Simulation summary

- Pt2Ni3Al5 in P4/mmm, (101) surface, 5.8 Å film: r²SCAN nearest-neighbor distance averaged over all atoms 2.426 angstrom, film thickness (nucleus to nucleus) 5.526 angstrom, separation of the closest pair of atoms 2.369 angstrom
- HfNAt in Pmmn, sheet, 1 layer: HSE06+D3 nearest-neighbor distance averaged over all atoms 2.421 angstrom, z$_{max}$ − z$_{min}$ of the atomic positions 6.382 angstrom, a 3.731 angstrom, b-axis length 4.081 angstrom